Computed values

- amorphous InGaZnO4, O atom (neighbours Zn at 1.96 Å (which has 4 O), In at 2.18 Å (4 O), In at 2.19 Å (3 O), In at 2.22 Å (5 O); 3.36 Å from the defect) at an O vacancy holding one H (charge 0; as H on metal; the missing O was bonded to 2 In and 1 Zn; nearest metals In at 1.9 Å, In at 2.2 Å, Zn at 2.4 Å, Ga at 3.4 Å and Ga at 3.6 Å): LAK on r²SCAN geometries (remark: not checked against measurements; a learned potential made the glass; it may ionize in a larger cell; this form is never the stable one in HSE06) isotropic ¹⁷O hyperfine constant a_iso -99.0 MHz, principal ¹⁷O hyperfine coupling constant of smallest magnitude -87.0 MHz, ¹⁷O hyperfine coupling A_yy (intermediate-magnitude principal value) -88.0 MHz, largest-magnitude principal value of the ¹⁷O hyperfine tensor -121 MHz
- a-In-Ga-O (cation ratio In:Ga = 1:2), O atom (neighbours Ga at 1.83 Å (which has 4 O), Ga at 1.89 Å (3 O), Ga at 1.92 Å (5 O); 3.07 Å from the defect) at an O vacancy (charge +1; the missing O was bonded to 1 In and 3 Ga; nearest metals Ga at 1.8 Å, Ga at 1.8 Å, Ga at 2.3 Å, In at 2.8 Å and Ga at 3.1 Å): HSE06 on r²SCAN geometries (remark: not checked against measurements; a learned potential made the glass; this form is never the stable one in HSE06) isotropic ¹⁷O hyperfine constant a_iso -46.7 MHz, principal ¹⁷O hyperfine coupling constant of smallest magnitude -37.5 MHz, ¹⁷O hyperfine coupling A_yy (intermediate-magnitude principal value) -38.0 MHz, largest-magnitude principal value of the ¹⁷O hyperfine tensor -64.7 MHz
- amorphous 1:2:1 indium-gallium-zinc oxide, O atom (neighbours Ga at 1.86 Å (which has 4 O), Ga at 1.88 Å (4 O), Zn at 2.11 Å (4 O); 2.43 Å from the defect) at interstitial H (charge 0; as H on metal; nearest metals Zn at 1.8 Å, Ga at 2.5 Å, Ga at 2.9 Å, Ga at 3.0 Å and Ga at 3.1 Å): HSE06 on r²SCAN geometries (remark: a learned potential made the glass; this form is never the stable one in HSE06) isotropic ¹⁷O hyperfine constant a_iso -41.7 MHz, principal ¹⁷O hyperfine coupling constant of smallest magnitude -29.9 MHz, ¹⁷O hyperfine coupling A_yy (intermediate-magnitude principal value) -30.2 MHz, largest-magnitude principal value of the ¹⁷O hyperfine tensor -65.2 MHz
- a-Ga-Zn-O (cation ratio Ga:Zn = 5:1), O atom (neighbours Ga at 1.86 Å (which has 3 O), Ga at 1.87 Å (4 O), Zn at 2.05 Å (4 O); 2.74 Å from the defect) at an O vacancy (charge +1; the missing O was bonded to 3 Ga; nearest metals Ga at 1.5 Å, Ga at 1.9 Å, Ga at 2.2 Å, Ga at 3.2 Å and Ga at 3.6 Å): r²SCAN (remark: not checked against measurements; a learned potential made the glass; this form is never the stable one in HSE06) isotropic ¹⁷O hyperfine constant a_iso -66.0 MHz, principal ¹⁷O hyperfine coupling constant of smallest magnitude -49.0 MHz, ¹⁷O hyperfine coupling A_yy (intermediate-magnitude principal value) -50.0 MHz, largest-magnitude principal value of the ¹⁷O hyperfine tensor -99.0 MHz
- a-In-Ga-O (cation ratio In:Ga = 1:1), O atom (neighbours Ga at 1.87 Å (which has 4 O), In at 2.12 Å (5 O), In at 2.13 Å (4 O); 2.33 Å from the defect) at an O vacancy (charge +1; the missing O was bonded to 2 In and 1 Ga; nearest metals Ga at 1.7 Å, In at 1.9 Å, In at 2.7 Å, Ga at 3.1 Å and Ga at 3.2 Å): HSE06 on r²SCAN geometries (remark: not checked against measurements; a learned potential made the glass; this form is never the stable one in HSE06) isotropic ¹⁷O hyperfine constant a_iso -47.3 MHz, principal ¹⁷O hyperfine coupling constant of smallest magnitude -35.5 MHz, ¹⁷O hyperfine coupling A_yy (intermediate-magnitude principal value) -35.8 MHz, largest-magnitude principal value of the ¹⁷O hyperfine tensor -70.6 MHz
- a-In-Ga-O (cation ratio In:Ga = 2:1), O atom (neighbours Ga at 1.84 Å (which has 3 O), In at 2.10 Å (6 O), In at 2.11 Å (5 O); 3.34 Å from the defect) at an O vacancy (charge +1; the missing O was bonded to 2 In and 2 Ga; nearest metals Ga at 1.8 Å, In at 2.5 Å, Ga at 2.6 Å, In at 2.8 Å and Ga at 3.4 Å): HSE06 on r²SCAN geometries (remark: not checked against measurements; a learned potential made the glass; it may ionize in a larger cell; this form is never the stable one in HSE06) isotropic ¹⁷O hyperfine constant a_iso -48.8 MHz, principal ¹⁷O hyperfine coupling constant of smallest magnitude -42.9 MHz, ¹⁷O hyperfine coupling A_yy (intermediate-magnitude principal value) -43.4 MHz, largest-magnitude principal value of the ¹⁷O hyperfine tensor -60.0 MHz
- a-In-Ga-O (cation ratio In:Ga = 1:5), O atom (neighbours Ga at 1.86 Å (which has 4 O), Ga at 1.87 Å (3 O), Ga at 1.99 Å (4 O); 3.68 Å from the defect) at an O vacancy holding one H (charge 0; as H on metal; the missing O was bonded to 1 In and 2 Ga; nearest metals In at 1.9 Å, Ga at 2.0 Å, Ga at 2.3 Å, Ga at 3.2 Å and Ga at 3.6 Å): r²SCAN (remark: not checked against measurements; a learned potential made the glass; this form is never the stable one in HSE06) isotropic ¹⁷O hyperfine constant a_iso -78.0 MHz, principal ¹⁷O hyperfine coupling constant of smallest magnitude -61.0 MHz, ¹⁷O hyperfine coupling A_yy (intermediate-magnitude principal value) -62.0 MHz, largest-magnitude principal value of the ¹⁷O hyperfine tensor -111 MHz
- a-Ga-Zn-O (cation ratio Ga:Zn = 1:1), O atom (neighbours Ga at 1.87 Å (which has 4 O), Zn at 1.99 Å (3 O), Ga at 2.10 Å (5 O), Zn at 2.18 Å (4 O); 3.2 Å from the defect) at an O vacancy (charge +1; the missing O was bonded to 1 Ga and 3 Zn; nearest metals Zn at 1.9 Å, Zn at 2.0 Å, Zn at 2.1 Å, Ga at 2.1 Å and Ga at 3.2 Å): r²SCAN (remark: not checked against measurements; a learned potential made the glass; this form is never the stable one in HSE06) isotropic ¹⁷O hyperfine constant a_iso -46.6 MHz, principal ¹⁷O hyperfine coupling constant of smallest magnitude -38.9 MHz, ¹⁷O hyperfine coupling A_yy (intermediate-magnitude principal value) -39.2 MHz, largest-magnitude principal value of the ¹⁷O hyperfine tensor -61.7 MHz
- a-In-Zn-O (cation ratio In:Zn = 1:1), O atom (neighbours Zn at 1.99 Å (which has 4 O), Zn at 2.02 Å (4 O), Zn at 2.07 Å (4 O), In at 2.11 Å (5 O); 2.87 Å from the defect) at an O vacancy (charge +1; the missing O was bonded to 4 In; nearest metals In at 1.9 Å, In at 2.2 Å, In at 2.7 Å, In at 2.7 Å and Zn at 3.1 Å): r²SCAN (remark: not checked against measurements; a learned potential made the glass; it may ionize in a larger cell; this form is never the stable one in HSE06) isotropic ¹⁷O hyperfine constant a_iso -61.2 MHz, principal ¹⁷O hyperfine coupling constant of smallest magnitude -50.6 MHz, ¹⁷O hyperfine coupling A_yy (intermediate-magnitude principal value) -50.8 MHz, largest-magnitude principal value of the ¹⁷O hyperfine tensor -82.1 MHz
- a-In-Ga-O (cation ratio In:Ga = 3:1), O atom (neighbours In at 2.13 Å (which has 6 O), In at 2.17 Å (5 O), In at 2.19 Å (5 O), In at 2.27 Å (6 O); 3.29 Å from the defect) at an O vacancy holding one H (charge 0; as H on metal; the missing O was bonded to 4 In; nearest metals In at 1.9 Å, In at 2.0 Å, In at 2.4 Å, In at 3.8 Å and In at 3.8 Å): LAK on r²SCAN geometries (remark: not checked against measurements; a learned potential made the glass; it may ionize in a larger cell; this form is never the stable one in HSE06) isotropic ¹⁷O hyperfine constant a_iso -50.2 MHz, principal ¹⁷O hyperfine coupling constant of smallest magnitude -43.2 MHz, ¹⁷O hyperfine coupling A_yy (intermediate-magnitude principal value) -43.4 MHz, largest-magnitude principal value of the ¹⁷O hyperfine tensor -63.9 MHz
- amorphous 2:1:1 indium-gallium-zinc oxide, O atom (neighbours Zn at 1.94 Å (which has 4 O), Zn at 1.97 Å (4 O), In at 2.19 Å (5 O), In at 2.32 Å (6 O); 2.53 Å from the defect) at an O vacancy holding two H (charge +1; as two H on metals; the missing O was bonded to 1 In, 1 Ga and 2 Zn; nearest metals In at 1.8 Å, Zn at 2.2 Å, Zn at 2.2 Å, Ga at 2.3 Å and Zn at 3.5 Å): LAK on r²SCAN geometries (remark: a learned potential made the glass; the structure isn't a minimum in HSE06; this form is never the stable one in HSE06) isotropic ¹⁷O hyperfine constant a_iso -34.6 MHz, principal ¹⁷O hyperfine coupling constant of smallest magnitude -10.6 MHz, ¹⁷O hyperfine coupling A_yy (intermediate-magnitude principal value) -11.4 MHz, largest-magnitude principal value of the ¹⁷O hyperfine tensor -81.7 MHz
- amorphous Ga-Zn oxide (Ga:Zn = 1:2), O atom (neighbours Ga at 1.86 Å (which has 5 O), Zn at 1.91 Å (4 O), Zn at 1.94 Å (4 O); 2.46 Å from the defect) at interstitial H (charge 0; as H on metal; nearest metals Zn at 1.8 Å, Zn at 1.8 Å, Zn at 2.0 Å, Zn at 2.6 Å and Ga at 2.8 Å): LAK on r²SCAN geometries (remark: a learned potential made the glass; the structure isn't a minimum in HSE06; this form is never the stable one in HSE06) isotropic ¹⁷O hyperfine constant a_iso -12.7 MHz, principal ¹⁷O hyperfine coupling constant of smallest magnitude 0.2 MHz, ¹⁷O hyperfine coupling A_yy (intermediate-magnitude principal value) 0.3 MHz, largest-magnitude principal value of the ¹⁷O hyperfine tensor -38.6 MHz
- amorphous In-Ga-Zn oxide (In:Ga:Zn = 2:1:3), O atom (neighbours Ga at 1.81 Å (which has 4 O), Zn at 2.03 Å (4 O), In at 2.13 Å (4 O), Zn at 2.37 Å (4 O); 3.45 Å from the defect) at an O vacancy (charge +1; the missing O was bonded to 2 In and 1 Zn; nearest metals In at 2.1 Å, In at 2.3 Å, Zn at 2.3 Å, In at 3.0 Å and In at 3.2 Å): LAK on r²SCAN geometries (remark: not checked against measurements; a learned potential made the glass; this form is never the stable one in HSE06) isotropic ¹⁷O hyperfine constant a_iso -47.4 MHz, principal ¹⁷O hyperfine coupling constant of smallest magnitude -38.3 MHz, ¹⁷O hyperfine coupling A_yy (intermediate-magnitude principal value) -38.6 MHz, largest-magnitude principal value of the ¹⁷O hyperfine tensor -65.3 MHz
- amorphous 3:1:1 indium-gallium-zinc oxide, O atom (neighbours Zn at 2.03 Å (which has 4 O), Ga at 2.14 Å (4 O), In at 2.20 Å (4 O), In at 2.26 Å (6 O); 2.7 Å from the defect) at an O vacancy (charge +1; the missing O was bonded to 2 In and 1 Ga; nearest metals Ga at 1.8 Å, In at 2.0 Å, In at 2.9 Å, In at 3.3 Å and Zn at 3.3 Å): LAK on r²SCAN geometries (remark: not checked against measurements; a learned potential made the glass; this form is never the stable one in HSE06) isotropic ¹⁷O hyperfine constant a_iso -164 MHz, principal ¹⁷O hyperfine coupling constant of smallest magnitude -145 MHz, ¹⁷O hyperfine coupling A_yy (intermediate-magnitude principal value) -145 MHz, largest-magnitude principal value of the ¹⁷O hyperfine tensor -203 MHz
- amorphous 1:1:2 indium-gallium-zinc oxide, O atom (neighbours Ga at 1.81 Å (which has 4 O), Ga at 1.86 Å (3 O), In at 2.25 Å (6 O); 2.69 Å from the defect) at an O vacancy (charge +1; the missing O was bonded to 1 In, 1 Ga and 2 Zn; nearest metals Ga at 1.7 Å, Zn at 2.2 Å, In at 2.4 Å, Zn at 2.9 Å and Ga at 3.2 Å): r²SCAN (remark: not checked against measurements; a learned potential made the glass; this form is never the stable one in HSE06) isotropic ¹⁷O hyperfine constant a_iso -45.4 MHz, principal ¹⁷O hyperfine coupling constant of smallest magnitude -32.8 MHz, ¹⁷O hyperfine coupling A_yy (intermediate-magnitude principal value) -33.3 MHz, largest-magnitude principal value of the ¹⁷O hyperfine tensor -70.1 MHz
- amorphous Ga2O3, O atom (neighbours Ga at 1.84 Å (which has 4 O), Ga at 1.90 Å (5 O), Ga at 1.94 Å (3 O); 2.7 Å from the defect) at an O vacancy (charge +1; the missing O was bonded to 3 Ga; nearest metals Ga at 1.9 Å, Ga at 2.2 Å, Ga at 2.6 Å, Ga at 2.7 Å and Ga at 2.9 Å): LAK on r²SCAN geometries (remark: not checked against measurements; a learned potential made the glass; this form is never the stable one in HSE06) isotropic ¹⁷O hyperfine constant a_iso -128 MHz, principal ¹⁷O hyperfine coupling constant of smallest magnitude -118 MHz, ¹⁷O hyperfine coupling A_yy (intermediate-magnitude principal value) -119 MHz, largest-magnitude principal value of the ¹⁷O hyperfine tensor -148 MHz
- amorphous 1:3:2 indium-gallium-zinc oxide, O atom (neighbours Ga at 1.83 Å (which has 3 O), In at 2.07 Å (5 O), In at 2.28 Å (6 O); 3.05 Å from the defect) at an O vacancy (charge +1; the missing O was bonded to 1 In and 2 Ga; nearest metals Ga at 1.8 Å, Ga at 1.8 Å, In at 2.5 Å, Ga at 3.0 Å and Zn at 3.2 Å): r²SCAN (remark: not checked against measurements; a learned potential made the glass; this form is never the stable one in HSE06) isotropic ¹⁷O hyperfine constant a_iso -30.4 MHz, principal ¹⁷O hyperfine coupling constant of smallest magnitude -15.2 MHz, ¹⁷O hyperfine coupling A_yy (intermediate-magnitude principal value) -16.1 MHz, largest-magnitude principal value of the ¹⁷O hyperfine tensor -60.0 MHz
- amorphous Ga-Zn oxide (Ga:Zn = 1:5), O atom (neighbours Zn at 1.98 Å (which has 5 O), Zn at 2.00 Å (4 O), Zn at 2.01 Å (4 O), Zn at 2.01 Å (4 O); 2.49 Å from the defect) at interstitial H (charge 0; as H on metal; nearest metals Zn at 1.8 Å, Zn at 1.8 Å, Zn at 2.7 Å, Zn at 2.9 Å and Zn at 2.9 Å): r²SCAN (remark: a learned potential made the glass; this form is never the stable one in HSE06) isotropic ¹⁷O hyperfine constant a_iso -28.5 MHz, principal ¹⁷O hyperfine coupling constant of smallest magnitude -7.7 MHz, ¹⁷O hyperfine coupling A_yy (intermediate-magnitude principal value) -8.0 MHz, largest-magnitude principal value of the ¹⁷O hyperfine tensor -69.9 MHz
- amorphous 2:1:2 indium-gallium-zinc oxide, O atom (neighbours Zn at 1.95 Å (which has 4 O), In at 2.07 Å (6 O), In at 2.12 Å (5 O); 2.42 Å from the defect) at an O vacancy holding two H (charge +1; as two H on metals; the missing O was bonded to 3 In and 1 Zn; nearest metals In at 2.0 Å, Zn at 2.1 Å, In at 2.3 Å, In at 2.5 Å and Zn at 3.6 Å): HSE06 on r²SCAN geometries (remark: a learned potential made the glass; the structure isn't a minimum in HSE06; this form is never the stable one in HSE06) isotropic ¹⁷O hyperfine constant a_iso -21.2 MHz, principal ¹⁷O hyperfine coupling constant of smallest magnitude 1.0 MHz, ¹⁷O hyperfine coupling A_yy (intermediate-magnitude principal value) 1.4 MHz, largest-magnitude principal value of the ¹⁷O hyperfine tensor -66.0 MHz
- a-In-Zn-O (cation ratio In:Zn = 1:3), O atom (neighbours Zn at 1.90 Å (which has 3 O), Zn at 1.96 Å (4 O), Zn at 1.97 Å (4 O), Zn at 2.19 Å (5 O); 3.84 Å from the defect) at an O vacancy holding one H (charge 0; as H on metal; the missing O was bonded to 2 In and 2 Zn; nearest metals Zn at 2.0 Å, In at 2.1 Å, In at 2.4 Å, Zn at 3.0 Å and Zn at 3.1 Å): r²SCAN (remark: not checked against measurements; a learned potential made the glass; this form is never the stable one in HSE06) isotropic ¹⁷O hyperfine constant a_iso -32.2 MHz, principal ¹⁷O hyperfine coupling constant of smallest magnitude -19.9 MHz, ¹⁷O hyperfine coupling A_yy (intermediate-magnitude principal value) -20.2 MHz, largest-magnitude principal value of the ¹⁷O hyperfine tensor -56.4 MHz
- amorphous In-Zn oxide (In:Zn = 1:2), O atom (neighbours Zn at 1.97 Å (which has 4 O), Zn at 2.02 Å (4 O), Zn at 2.03 Å (4 O), In at 2.10 Å (4 O); 3.08 Å from the defect) at an O vacancy (charge +1; the missing O was bonded to 1 In and 3 Zn; nearest metals Zn at 1.7 Å, In at 1.8 Å, Zn at 2.2 Å, Zn at 2.7 Å and In at 3.2 Å): r²SCAN (remark: not checked against measurements; a learned potential made the glass; it may ionize in a larger cell; this form is never the stable one in HSE06) isotropic ¹⁷O hyperfine constant a_iso -64.0 MHz, principal ¹⁷O hyperfine coupling constant of smallest magnitude -50.0 MHz, ¹⁷O hyperfine coupling A_yy (intermediate-magnitude principal value) -50.0 MHz, largest-magnitude principal value of the ¹⁷O hyperfine tensor -92.0 MHz
- amorphous 1:1:4 indium-gallium-zinc oxide, O atom (neighbours Zn at 1.98 Å (which has 4 O), Zn at 2.00 Å (4 O), Zn at 2.01 Å (3 O), Zn at 2.09 Å (4 O); 2.47 Å from the defect) at an O vacancy (charge +1; the missing O was bonded to 3 Zn; nearest metals Zn at 1.9 Å, Zn at 1.9 Å, Zn at 2.5 Å, Zn at 3.0 Å and Zn at 3.0 Å): HSE06 on r²SCAN geometries (remark: not checked against measurements; a learned potential made the glass; it may ionize in a larger cell; this form is never the stable one in HSE06) isotropic ¹⁷O hyperfine constant a_iso -83.1 MHz, principal ¹⁷O hyperfine coupling constant of smallest magnitude -77.9 MHz, ¹⁷O hyperfine coupling A_yy (intermediate-magnitude principal value) -78.3 MHz, largest-magnitude principal value of the ¹⁷O hyperfine tensor -93.3 MHz
- amorphous 3:1:2 indium-gallium-zinc oxide, O atom (neighbours Zn at 2.04 Å (which has 5 O), Zn at 2.08 Å (5 O), In at 2.13 Å (4 O), In at 2.18 Å (6 O); 2.88 Å from the defect) at an O vacancy (charge +1; the missing O was bonded to 3 In; nearest metals In at 2.1 Å, In at 2.3 Å, In at 3.0 Å, Zn at 3.4 Å and Zn at 3.4 Å): r²SCAN (remark: not checked against measurements; a learned potential made the glass; it may ionize in a larger cell; this form is never the stable one in HSE06) isotropic ¹⁷O hyperfine constant a_iso -43.2 MHz, principal ¹⁷O hyperfine coupling constant of smallest magnitude -35.2 MHz, ¹⁷O hyperfine coupling A_yy (intermediate-magnitude principal value) -35.3 MHz, largest-magnitude principal value of the ¹⁷O hyperfine tensor -59.1 MHz
- a-In-Zn-O (cation ratio In:Zn = 1:5), O atom (neighbours In at 2.18 Å (which has 6 O), Zn at 2.18 Å (4 O), Zn at 2.20 Å (5 O), In at 2.31 Å (5 O), In at 2.34 Å (6 O); H at 2.30 Å; 2.3 Å from the defect) at interstitial H (charge 0; as H on metal; nearest metals Zn at 1.7 Å, Zn at 2.2 Å, Zn at 2.6 Å, In at 2.6 Å and Zn at 2.6 Å): r²SCAN (remark: a learned potential made the glass; this form is never the stable one in HSE06) isotropic ¹⁷O hyperfine constant a_iso -48.9 MHz, principal ¹⁷O hyperfine coupling constant of smallest magnitude -26.7 MHz, ¹⁷O hyperfine coupling A_yy (intermediate-magnitude principal value) -26.8 MHz, largest-magnitude principal value of the ¹⁷O hyperfine tensor -93.2 MHz